With HSE06 on r²SCAN geometries, we obtain for an O atom (bonded to 4 In at 2.10 to 2.20 Å) in amorphous InGaO_x (In/Ga = 3/1) (defect-free, melt-quenched sample 7) (remark: such values missed their lab check; a learned potential made the glass) a quadrupole coupling C_Q of ¹⁷O of 1.72 MHz.
With optB86b-vdW on r²SCAN geometries, we obtain for Sb diffusing by the vacancy mechanism in TaN (tantalum(III) nitride) [P-6m2, #187] (replacing tantalum, with a tantalum-site vacancy as its partner) (remark: not checked against measurements) a solute-vacancy binding energy (positive if they attract) of 0.53 eV.
With r²SCAN+rVV10, we obtain for TaCl5 adsorbed at the bare (110) facet of GaAs (molecularly adsorbed at 0.74 per nm²) a shortest bond from adsorbate Ta to surface As of 2.79 Å and a largest change in Ta-Cl bond length on adsorption of 0.146 Å.
With DD-PBE0 on HSE06 geometries, we obtain for Co on Hf's site in HfSiO4 [I41/amd] (charge -1, spin 2, about C2v symmetry, nucleus: Hf with 8 O at 2.10 to 2.28 Å, 3.49 Å from the atom with the most spin, mean of 2 alike) (remark: hardly checked against measurements for such a metal; the isotropic part lacks core polarization) an isotropic ¹⁷⁷Hf hyperfine coupling a of -1.31 MHz and an axial ¹⁷⁷Hf hyperfine coupling b (A∥ = a + 2b) of -0.09 MHz.
With HISS, we obtain for a native Al interstitial (Al_i) in α-aluminium oxide (spin magnetic moments of 0 and 1 μB in charge states +1 and 0, respectively, metastable in charge state +1) (remark: a lower electronic state was found; such values missed their lab check) a relaxation energy (charge +1, from the geometry of charge 0) of 2.68 eV, a Huang Rhys factor (charge +1, from the geometry of charge 0) of 47, an effective phonon energy (charge +1, along the +1/0 configuration coordinate) of 53 meV, an effective phonon energy (charge 0, along the +1/0 configuration coordinate) of 54 meV and an emission width at 0 K (hole capture at charge 0) of 0.76 eV.
Calculations on a single Cu atom adsorbed at an A-type, square-microfaceted step of Ag(111) with transition-state theory on PBEsol with r²SCAN+rVV10's prefactor (remark: the same calculation in r2SCAN+rVV10 missed its lab check on barriers; only a scale, as the barrier is under 3 kT) yield a rate per path of hopping on the terrace (100 °C) of 1.2e+11 s⁻¹, a rate per path of hopping on the terrace (250 °C) of 2.7e+11 s⁻¹ and a rate per path of hopping on the terrace (400 °C) of 4.3e+11 s⁻¹.
Calculations on [Cu(C6H18N4)(H2O)]²⁺(aq) (square pyramidal, doublet, ligand bound by 4 amine N; ligand, in any protonation state: triethylenetetramine) with B3LYP-D4/C-PCM with no outer waters yield a O-H bond length of the most positive H of 0.970 Å, a zero-point energy of 763.2 kJ/mol and a coordination number of Cu of 5.
Calculations on a bilayer of GaSe-type Ga2SSe (Se-Ga-Ga-S from the bottom) on GaSe in AbbA CbbC stacking (site order bottom to top, uppercase = anion, coherently strained layers) with r²SCAN+rVV10 (remark: not checked against measurements) yield an energy relative to AbbA BaaB stacking of 3.68 meV per unit cell, an interlayer spacing between the facing atomic planes of 3.317 Å, an electrostatic potential step (vacuum above minus below) of -220.4 mV, an interlayer shear mode of rigid layers of 12.9 cm-1, an interlayer breathing mode of rigid layers of 24.5 cm-1 and an electron transfer from the lower layer to the upper of 0.01 ×10¹² cm⁻².